Simulation summary

Calculations on vanadium interstitial at the extrinsic Frank partial in elemental silicon (Fd-3m, no. 227) (Burgers vector 1/3⟨111⟩, line along ⟨110⟩, fault plane (111), core structure: 5/7 ring, with every atom fourfold, one defect per 15.4 Å of line) with dielectric-dependent r²SCAN hybrid on r²SCAN geometries (remark: the same calculation in r2SCAN missed its lab check) yield a defect–dislocation interaction energy at E_F = E_g/2 above the VBM, attraction counted as positive, charge 0 at the core and +1 in bulk of 0.57 eV.
Calculations on Ca on Zr's site next to Cl on O's site in monoclinic ZrO2 (P21/c) (charge 0, spin 1/2, on the O site with 3 Zr at a mean 2.09 Å, about C1 symmetry) with DD-PBE0 on HSE06 geometries (remark: this charge is never the stable one) yield a summed spin population Σρ(Ca) of 0.00 electrons, a summed spin population Σρ(Cl) of 0.14 electrons, a summed spin population Σρ(O) of 0.88 electrons and a summed spin population Σρ(Zr) of -0.02 electrons.
Calculations on an O atom (bonded to 1 H at 0.97 Å and 2 Hf at 2.09 to 2.22 Å; bonded to the added H; 6.0 Å into the amorphous HfO2 from the interface) at an O vacancy with added 2 H (charge +4; 5.3 Å into the amorphous HfO2 from the interface) in a stack of amorphous HfO2 film on amorphous InGaZnO4 with DFT-HSE06 (remark: one small model of the interface; includes a wider rearrangement of the stack; the passivant doesn't stay bonded at the defect) yield a net charge on O from ground-state IAO population analysis of -0.76 e.
Calculations on CH3CH(CH3)OH* → CH3CH(CH2)OH* + H* on Ru(0001) precovered with 5.9 Cl/nm² (1.02 nm² cell) with harmonic transition-state theory on optB88-vdW//rev-vdW-DF2 (remark: the same calculation in rev-vdW-DF2 missed its lab check on clean surfaces' barriers; may be too fast, as any rise to the separated fragments isn't counted) yield a log10(k_f/s⁻¹) at 200 °C of 4.3, a log10(k_f/s⁻¹) at 300 °C of 5.6 and a log10(k_f/s⁻¹) at 400 °C of 6.5.
With HSE06//r²SCAN+rVV10, we obtain for the removal of one surface atom as GeH4(g) on H-passivated Ge(110) slab, one H per top Ge atom, with 1.5 H per square nanometre adsorbed on it (1.36 nm² cell) (remark: not checked against measurements; a rebuilt layer, which a real surface needn't reach; an upper bound) an energy of removal at the most favourable site found, using surface ligands where any are needed of 2.00 eV.
With DFT-PBEsol, we obtain for NbAl3 (I4/mmm) (D022 structure, in tension along [111], other stresses relaxed) (remark: the same calculation in r2SCAN missed its lab check; in r2SCAN an instability sets in before the peak) a theoretical tensile strength, taken at the first true-stress peak of 22.5 GPa.
Calculations on Mg on Si's site next to interstitial Cu in α-quartz SiO2 (P3221) (charge +2, spin 3/2, about C1 symmetry, nucleus: O with 1 Si at 1.62 Å, 1 Mg at 1.91 Å and 1 Cu at 1.92 Å, 3.24 Å from the atom with the most spin) with DFT-HSE06 yield a ¹⁷O HFC principal value A_ii (lowest in magnitude) of -10.4 MHz, an intermediate-magnitude principal value of the ¹⁷O hyperfine tensor of -11.4 MHz, a largest-magnitude principal value of the ¹⁷O hyperfine tensor of -26.5 MHz and an A_iso^core(¹⁷O) of 4.36 MHz.
Calculations on Al on La's site next to a vacancy of O in hexagonal La2O3 (P-3m1) (charge -2, spin 1, on the O site with 4 La at a mean 2.39 Å, about C1 symmetry, nucleus: La with 6 O at 2.35 to 2.84 Å, 3.83 Å from the atom with the most spin) with r²SCAN on HSE06 geometries (remark: hardly checked against measurements for such a metal; the ground state is unsure; probably depends on the cell's size; the orbital term is left out, and may be large; the isotropic part lacks core polarization) yield an isotropic part of the ¹³⁹La hyperfine tensor of 61.0 MHz and an anisotropic ¹³⁹La hyperfine coupling constant b (A∥ = a + 2b) of 2.61 MHz.